Calculated properties

Calculations on ordered Sn₀.₅Ge₀.₅O₂ [Cmmm] (+3% strain along [001], no Poisson relaxation) with GGA-PBEsol yield an E_strained − E_unstrained of 12.39 meV atom⁻¹ and a uniaxial tensile stress (negative in compression) of 12.19 GPa.

With LAK, we obtain for CuHg₃ [Fm3̄m] a DOS within ~0.2 eV of E_F of 0.283 states/eV per atom, an average Fermi velocity of 7.542 10⁵ m/s and a ΔE relative to Pm3̄m of -12.07 meV atom⁻¹.

With GGA-PBE, we obtain for spinel CdY₂Se₄ a hole conductivity effective mass (directional harmonic mean) of 0.345 mₑ, an isotropic shear modulus μ (Hill approximation) of 17.97 GPa, a Hill Young's modulus E_H of 48.32 GPa, a second-order elastic constant C11 of 68.36 GPa and a second-order elastic constant C12 of 43.47 GPa.

With SCAN, we obtain for InCuO [Cmme] (remark: doubtful: it includes the strain energy of another functional's geometry) a formation energy per atom of -0.55 eV/atom.

With GGA-PBE, we obtain for YIn2GaAs4 [Pmm2] a formation energy per atom of -0.31 eV/atom.

With GGA-PBE, we obtain for ordered Hg₀.₅Zn₀.₅Te [P3m1] an average volume per atom of 33.5 Å³ per atom.

With GLLB-SC, we obtain for ordered AlAs₀.₅P₀.₅ [P4̄m2] (uniaxial strain ε = +1.5% along [001]) a calculated E_g^dir of 2.419 eV.

Calculations on GaAl₂Sb₃ [I4̄m2] (uniaxial strain ε = +1% along [001]) with MACE-MPA-0 (machine-learned potential) yield a lowest optical-branch frequency at the BZ center (negative for an imaginary mode) of 59.63 cm⁻¹.